Computed values

When a neutral S vacancy (site 1 of 4) in 6R-TaS2 [R3m] (24-atom cell) is calculated with r2SCAN+rVV10, the mean outward shift of the defect site's first shell of neighbours is 0.291 Å and the largest shift of a host atom is 0.325 Å.

When Al₅Cu₂Ni₂Pt [P3m1] is calculated with SevenNet-l3i5 (machine-learned potential), the bulk modulus is 135 GPa.